Calculated properties

When a Ga atom (bonded to 4 O at 1.84 to 1.87 Å) in a-InGaZnO4 obtained at a quenching rate of 3 K ps⁻¹ (defect-free quenched configuration #3) is calculated with HSE06 on r2SCAN geometries (remark: such values missed their lab check; a learned potential made the glass; the sign means little, as η is near 1), the quadrupole coupling C_Q of ⁷¹Ga is -15.0 MHz.
We ran CCSD(T)//PBE0-D3(BJ) on the gas-phase reaction SbH2(iBu) → SbH + isobutane (remark: not checked against measurements; the products need a change of spin) and found that its activation enthalpy at 298 K (one step) is 176.0 kJ/mol.
When the initial uptake of (cyclopentadienyl)trimethoxohafnium with no inhibitor on Cu(111) (bare) versus β-phase Si3N4(0001) terminated by OH at 6.0 per nm² and NH at 6.0 per nm² (precursor partial pressure 10 Pa) is calculated with transition-state theory on r2SCAN+rVV10 (no better than guessing on published processes) (remark: this method missed its lab check on sticking probabilities; first steps on ideal surfaces, not a film's selectivity; the limits are for a further step that takes 1 s or no time; the slab has a lower form; this approach missed its lab check on selectivity), the lower limit of log10 of the uptake rate on Cu(111) over that on hydroxylated Si3N4 (150 °C) is -1.7, the lower limit of log10 of the uptake rate on Cu(111) over that on hydroxylated Si3N4 (250 °C) is -5.0, the lower limit of log10 of the uptake rate on Cu(111) over that on hydroxylated Si3N4 (350 °C) is -5.5, the upper limit of log10 of the uptake rate on Cu(111) over that on hydroxylated Si3N4 (150 °C) is -0.2, the upper limit of log10 of the uptake rate on Cu(111) over that on hydroxylated Si3N4 (250 °C) is -1.2 and the upper limit of log10 of the uptake rate on Cu(111) over that on hydroxylated Si3N4 (350 °C) is -1.3.
We ran r2SCAN+rVV10 on antipolar Pbca-ZrO2 with 6.25% of the host cations replaced by silicon (epitaxially strained to the (001) plane of the polar phase at +1% biaxial strain, in its own lowest-energy orientation, single Zr30Si2O64 SQS) and found that its effective coordination number of Si is 4.3, its mean bond length of Si is 1.721 Å, its effective coordination number of Zr is 6.7, its mean bond length of Zr is 2.154 Å, its effective coordination number of O is 3.1 and its mean bond length of O is 2.099 Å.
We ran rev-vdW-DF2//r2SCAN+rVV10 on the removal of one surface atom as H2S(g) on monolayer MoS2, after adsorbing 11.5 H per nm² (1.40 nm² cell) (remark: not checked against measurements; a rebuilt layer, which a real surface needn't reach; an upper bound) and found that its removal energy (at the easiest site found, with any ligands taken from the surface) is -0.86 eV.
We ran r2SCAN on r2SCAN+rVV10 geometries on an O vacancy at the 180° domain boundary on the (100) plane in polar Pca2₁ ZrO2 (with the tetragonal pattern reversed and the polar layers in register, charge +2, defect at (0.25, 0.25, 0.25) of the non-polar parent's cell, 4-fold O site, one defect per 51 Å² of wall, wall moving with oxygen crossing the cation plane) (remark: not checked against measurements) and found that its barrier for the same area of wall without the defect is 0.071 eV.
We ran PBEsol on wurtzite-structure AlN containing 16.7 at.% zinc and 16.7 at.% titanium relative to total cations ((0001) thin film under -1% biaxial strain, one quasirandom Al32Zn8Ti8N48 supercell, monodomain state) (remark: the same calculation in r2SCAN+rVV10 missed its lab check) and found that its piezoelectric constant d33,f of a clamped film (along its normal) is 4.69 pm/V.
When an N atom (bonded to 2 C and Hf; one of 2 alike) of intact adsorbed Hf(NMe2)4 on pristine NiAl(110) (θ = 1.08 nm⁻²) is calculated with r2SCAN ΔSCF on r2SCAN+rVV10 geometries (remark: not checked against measurements), the initial-state part of the N 1s shift (relative to N bonded to 2 C and Hf in gaseous Hf(NMe2)4, after adding the adsorbate-free surface's work function) is 1.55 eV.
We ran PBEsol on the Al adatom on Al-terminated D023 Al3Zr(110) (unreconstructed surface, lowest-energy termination) (remark: not checked against measurements) and found that its effective formation energy (against the bulk, stoichiometric crystal at 300 °C) is 0.29 eV.
When an O atom (bonded to 1 In and 2 Ga; 2.52 Å from the defect) at an O vacancy holding two H (charge 0; as two H on metals; the missing O was bonded to 1 In and 3 Ga; nearest metals Ga at 2.1 Å, Ga at 2.1 Å, In at 2.3 Å, Ga at 2.8 Å and In at 3.5 Å) in amorphous In-Ga oxide (In:Ga = 1:5) is calculated with HSE06 on r2SCAN geometries (remark: such values missed their lab check; a learned potential made the glass), the quadrupole coupling C_Q of ¹⁷O is 4.70 MHz.
When rock salt Ga0.75Sc0.25N with Lu on 2.08% of the cation sites (stress-free, one quasi-random Ga35Sc12LuN48 cell) is calculated with LDA (remark: the same calculation in HSE06 missed its lab check), the calculated band gap (counting any defect levels) is 1.42 eV.
We ran RPBE on r2SCAN geometries on a W interstitial (W_{i}) in molybdenum hemicarbide [Pbcn] (remark: not checked against measurements; it pushes an atom of Mo off its site) and found that its solution energy (against bulk W) is 5.93 eV.
When wurtzite AlN alloyed with Sc at 25% of the cation sites (film orientation (0001), -3% biaxial strain, Al36Sc12N48 simulation cell, one quasi-random structure) is calculated with r²SCAN (remark: not checked against measurements), the lattice constant a is 3.127 Å and the lattice constant c is 5.149 Å.
We ran ωB97X-D3(BJ) on a reaction intermediate of RhCl(CO)2(g) + SiHCl3(g) → Rh(SiCl3)(CO)2(g) + HCl(g) (singlet, whose only reacting bonds are the old Rh-Cl and the new Rh-Si, off the path) and found that its Rh-Cl distance (bond that the reaction breaks) is 2.29 Å, its Rh-Cl Mayer bond order (bond that the reaction breaks) is 0.89, its H-Si distance (bond that the reaction breaks) is 2.22 Å, its H-Si Mayer bond order (bond that the reaction breaks) is 0.14, its Rh-Si distance (bond that the reaction forms) is 2.25 Å and its Rh-Si Mayer bond order (bond that the reaction forms) is 0.97.
We ran r²SCAN on Ti at the Σ7 (21-30)[0001] symmetric tilt grain boundary in hcp Ru (solute coverage of 1.64 nm⁻²) (remark: this method missed its lab check) and found that its segregation energy from its most stable site in bulk Ru (negative if bound) (most stable site) is -0.97 eV.
When the gas-phase oxidative addition RhCl(PF3) + N2H4 → Rh(NH2)2Cl(PF3) is calculated with PW6B95-D3(BJ)//ωB97X-D3(BJ) (remark: the same calculation in ωB97M-V missed its lab check on activation energies), the activation enthalpy at 298 K (from separated reactants, triplet path) is 45.7 kJ/mol.
When the reaction CH2N* → HCN* + H* on Cu(111) is calculated with rev-vdW-DF2 (remark: not checked against measurements), the reaction energy (each species adsorbed separately) is 0.57 eV.
We ran r2SCAN+rVV10 on the reaction C6H6N* + H2 → aniline + H* at a full inhibitor layer of aniline (bound by aniline + OH* → C6H6N* + H2O; 4.2 per nm²) on amorphous HfO2 with 6.7 OH/nm² (1.19 nm² of surface per supercell) (remark: one patch of a glass that a learned potential made) and found that its H-N distance at the transition state (a bond that the reaction forms) is 1.20 Å, its H-Hf distance at the transition state (a bond that the reaction forms) is 2.06 Å, its H-H distance at the transition state (a bond that the reaction breaks) is 1.17 Å, its N-Hf distance at the transition state (a bond that the reaction breaks) is 2.29 Å, its lower bound on the transition state's imaginary frequency is 721 cm-1 and its zero-point correction to the transition-state energy (relative to the separated reactants) is 0.12 eV.
When the aqueous cleavage of the B-O bond of B(OH)2-OPO(OH)2 (a cluster model of borophosphosilicate glass) by HF (microsolvated by 3 extra waters, 1 mol/L etchant, associative route) is calculated with ωB97M-V/C-PCM//B3LYP-D4 (remark: this method missed its lab check; the change with temperature is unreliable), the log10 of the Eyring rate per bond in s⁻¹ (80 °C, 1 mol/L of etchant) is 6.2.
We ran ωB97M-V/SMD//B3LYP-D4 with 12 explicit outer waters on Cl⁻ coordination to aqueous [ZnCl3(H2O)]⁻ that releases H2O and forms [ZnCl4]²⁻ (remark: this method missed its lab check; the method's mean absolute error on like measurements is 1.8 log units) and found that its log10 of the binding constant at 25 °C is -1.6 and its standard Gibbs energy of reaction at 25 °C is 9.0 kJ/mol.
When a C vacancy (V_{C}) in carbon [Fd-3m] (charge -2, spin 1, about C3v symmetry, nucleus: C with 4 C at 1.54 to 1.55 Å, 2.45 Å from the atom with the most spin, mean of 6 alike) is calculated with r2SCAN on HSE06 geometries, the net spin on the atom (in its Voronoi cell) is 0.030 electrons.
We ran HSE06 on D022 Al3Hf (D0₂₂ phase) (remark: not checked against measurements) and found that its ballistic conductance per area (across the (001) plane) is 0.464 ×10¹⁵ S/m², its ballistic conductance per area (across the (100) plane) is 0.517 ×10¹⁵ S/m², its ballistic conductance per area (across the (110) plane) is 0.464 ×10¹⁵ S/m², its ballistic conductance per area (across the (101) plane) is 0.511 ×10¹⁵ S/m², its ballistic conductance per area (across the (111) plane) is 0.470 ×10¹⁵ S/m² and its ballistic conductance per area (mean over all planes) is 0.489 ×10¹⁵ S/m².
When SiCl2 adsorbed on Si-terminated MnP-type RhSi(011) (axes b < a < c) is calculated with rev-vdW-DF2 (remark: this method missed its lab check on binding energies), the harmonic free energy of adsorption at 10 Pa (200 °C) is -1.39 eV, the harmonic free energy of adsorption at 10 Pa (300 °C) is -1.14 eV and the harmonic free energy of adsorption at 10 Pa (400 °C) is -0.88 eV.
When the reaction Si-H* + Ru(EtCp)2 → Si-Ru(EtCp)* + EtCpH (Ru(EtCp)2 = bis(ethylcyclopentadienyl)ruthenium) on 4H-SiC(0001), with one H on each top Si atom (0.98 nm² cell, gas at 10 Pa) is calculated with transition-state theory on rev-vdW-DF2//r2SCAN+rVV10 (remark: this method missed its lab check on sticking probabilities; a lower path may exist; on the hexagonally stacked one of this polytype's two terraces; the saddle covers only part of the step; the saddle may be that of another motion), the log10 of the reverse rate constant in s⁻¹ (250 °C) is 12.6 and the log10 of the reaction probability per collision (250 °C) is -31.0.